Task: estimate the LDA result for SnS (F-43m) (remark: doubtful: it includes the strain energy of another functional's geometry).
Answer: relative total energy (Pnma phase taken as zero) 405.9 meV per atom

Task: estimate the PW91 result for PtSi (Fm-3m) (remark: doubtful: it includes the strain energy of another functional's geometry).
Answer: relative total energy (Pnma phase taken as zero) 342.6 meV per atom

Task: estimate the PBEsol+D3(BJ) result for hexagonal BaI₂.
Answer: relative total energy (Pnma phase taken as zero) -1.35 meV per atom